a free-standing (110) film of 8 cation layers cut from polar orthorhombic (Pca21) ZrO2, polar axis c, with 1 × (O replaced by 2 Cl) on each face per 37 Å² cell
functional: LDA on r2SCAN+rVV10 geometries
remark: not checked against measurements
surface energy γ (mean of both faces, relative to the crystal and free HCl and H2O at 0 K): 0.6 J/m2
ΔE vs. bulk m-phase (P21/c) and free HCl and H₂O at 0 K: 212.1 meV per cation
ΔE_bulk of the parent phase relative to the m-phase (P21/c): 40.1 meV per cation
ΔE_rxn per O exchanged for 2 Cl (clean-slab reference, HCl consumed, H₂O formed, negative if favored): -2.620 eV
absolute value of the vacuum-level discontinuity across the film: 0.00 eV

free-standing (110) slab of nonpolar orthorhombic (Pbcn) HfO₂ with 4 cation layers, indexing cell 4.9 Å × 5.7 Å × 5.2 Å, H₂O uptake of 3 per 39 Å² per side
functional: LDA on r2SCAN+rVV10 geometries
remark: the same calculation in r2SCAN+rVV10 missed its lab check
surface energy γ (mean of both faces, relative to the crystal and free H2O at 0 K): -0.6 J/m2
ΔE per adsorbed H₂O with respect to the clean film (negative when adsorption is favored): -1.800 eV